## NaO3Sb (space group No. 63), -1% [010] uniaxial strain
PBEsol results
computed minimum direct band gap: 1.048 eV
experiment: unstrained NaO3Sb (ilmenite, R-3): band gap 3.6 eV